First-principles data

crystal & system & method & remark & ¹¹⁵In nuclear quadrupole coupling constant [MHz] & atomic spin population (Voronoi partitioning) [electrons] \\
\hline
c-In2O3 & Ti on the In site neighboring Zn on the In site, charge +1, spin 1/2, on the In site with 6 O at a mean 2.19 Å and the In site with 6 O at a mean 2.19 Å, about C1 symmetry, nucleus: In with 6 O at 2.15 to 2.26 Å, 2.26 Å from the atom with the most spin & PBEsol on HSE06 geometries & a lower, rearranged state exists & 156 & -0.004 \\